formula & space group & case & method & remark & surface energy [J/m²] \\
\hline
tetragonal In2Te (indium telluride) & P4/nmm & (100) slab & r2SCAN+rVV10 & - & 0.33 \\
Rb4SnO4 & I41/acd & (100) surface & r²SCAN & - & 0.08 \\
orthorhombic intermetallic Gd2Mn2Ni5Cu3 & Cmcm & (112) slab & r²SCAN & - & 1.81 \\
orthorhombic Ba2ThTe4 (barium thorium telluride) & Pbam & (010) slab & r2SCAN+rVV10 & - & 0.52 \\
cubic AgPbBi3Te3 (silver lead bismuth telluride) & Pm-3m & (110) slab & r2SCAN+rVV10 & perhaps lowered by a distortion & 0.46 \\
trigonal BaBi2O6 (barium bismuth oxide) & P-31m & (2-1-12) slab & r2SCAN+rVV10 & - & 0.98 \\
orthorhombic Ti4N3 (titanium nitride) & Cmmm & (010) slab & r²SCAN & - & 1.86 \\
orthorhombic Nb19Ge5 (niobium germanide) & Pmmm & (116) slab & r²SCAN & - & 2.15 \\